crystal; system; theory; remark; result
wurtzite GaN doped with 8.33% La on the cation sites; zero stress, single Ga44La4N48 SQS, homogeneous polarization switching via the nonpolar h-BN-like phase; GGA-PBEsol; not checked against measurements; "switching barrier 406.9 meV per formula unit; energy of the reversed state relative to the start, with the dopants left in place 1.1 meV per formula unit; spontaneous polarization (half the charge switched along c) 126.0 μC/cm²"
Pb-doped polar orthorhombic ZrO2 (Pca2₁) with Pb on 6.25% of cation sites and charge-compensating vacancies on 3.12% of O sites; zero external stress, single Zr30Pb2O62 SQS cell, concerted ferroelectric switching by O migration across the cation layers via Pbcm; DFT-LDA; not checked against measurements; "switching barrier 115.0 meV per formula unit; energy of the reversed state relative to the start, with the dopants left in place 0.1 meV per formula unit; spontaneous polarization (half the charge switched along c) 62.7 μC/cm²"
HfO2 (Pca2₁) doped with Ce at 6.25% of the cation sublattice; film orientation (001), biaxial strain -1%, one Hf30Ce2O64 SQS, switching path: uniform, via Pbcm, oxygen through the cation planes; DFT-LDA; not checked against measurements; "switching barrier 153.4 meV per formula unit; energy of the reversed state relative to the start, with the dopants left in place -0.2 meV per formula unit; spontaneous polarization (half the charge switched along c) 69.2 μC/cm²"
wurtzite AlN with Lu on 16.7% of the cation sites; (0001) film at +2% biaxial strain, one quasi-random Al40Lu8N48 cell, uniform polarization reversal through the layered hexagonal structure; GGA-PBEsol; not checked against measurements; "switching barrier 212.2 meV per formula unit; energy of the reversed state relative to the start, with the dopants left in place 1.6 meV per formula unit; spontaneous polarization (half the charge switched along c) 109.4 μC/cm²"
Pca2_1 HfO2:(Gd,Ti) with 6.25% Gd and 3.12% Ti on the cation sublattice and 1.56% charge-compensating V_O on the O sublattice; fully relaxed, one Hf29Gd2TiO63 SQS, uniform switching through the tetragonal P4_2/nmc structure; r²SCAN; "not checked against measurements; the tetragonal structure is distorted"; "switching barrier 46.0 meV per formula unit; energy of the reversed state relative to the start, with the dopants left in place 2.9 meV per formula unit; spontaneous polarization (half the charge switched along c) 46.8 μC/cm²"
Sc-doped polar orthorhombic Hf0.5Zr0.5O2 (Pca2₁) with Sc on 6.25% of cation sites and charge-compensating vacancies on 1.56% of O sites; (111) epitaxial film, biaxial strain of +2%, alloy modelled by one Hf15Zr15Sc2O63 SQS, spatially uniform switching via a tetragonal structure; r²SCAN+rVV10; not checked against measurements; "switching barrier 34.7 meV per formula unit; energy of the reversed state relative to the start, with the dopants left in place 6.8 meV per formula unit; spontaneous polarization (half the charge switched along c) 44.8 μC/cm²; spontaneous polarization (normal to the film) 25.4 μC/cm²"
wurtzite AlN doped with 20.8% Sc on the cation sites; zero stress, single Al38Sc10N48 SQS, homogeneous polarization switching via the nonpolar h-BN-like phase; HSE06 on r²SCAN+rVV10 geometries; not checked against measurements; switching barrier 136.9 meV per formula unit
wurtzite GaN doped with 8.33% In on the cation sites; zero stress, single Ga44In4N48 SQS, homogeneous polarization switching via the nonpolar h-BN-like phase; DFT-LDA; not checked against measurements; "switching barrier 471.0 meV per formula unit; energy of the reversed state relative to the start, with the dopants left in place 0.0 meV per formula unit; spontaneous polarization (half the charge switched along c) 133.8 μC/cm²"
wurtzite AlN with Mg on 16.7% of the cation sites and Ti on 16.7% of the cation sites; stress-free, one quasi-random Al32Mg8Ti8N48 cell, lowest unconstrained path found for polarization reversal in 48 formula units; HSE06 on r²SCAN+rVV10 geometries; not checked against measurements; switching barrier 63.8 meV per formula unit
polar orthorhombic (Pca21) HfO2 with Al on 6.25% of the cation sites and Nb on 6.25% of the cation sites; stress-free, one quasi-random Hf28Al2Nb2O64 cell, uniform polarization reversal through the tetragonal structure; HSE06 on r²SCAN+rVV10 geometries; "not checked against measurements; the tetragonal structure is distorted"; switching barrier 38.1 meV per formula unit
wurtzite GaN with B on 12.5% of the cation sites; stress-free, one quasi-random Ga42B6N48 cell, lowest unconstrained path found for polarization reversal in 48 formula units; r²SCAN; not checked against measurements; switching barrier 105.9 meV per formula unit
HfO2 (Pca2₁) doped with Sn at 18.8% of the cation sublattice; fully relaxed, one Hf26Sn6O64 SQS, lowest unconstrained polarization switching pathway found for 32 f.u.; r²SCAN+rVV10; "not checked against measurements; the path passes a structure below both polar states; the saddle is unconfirmed; its saddle is one of uniform reversal"; switching barrier 26.5 meV per formula unit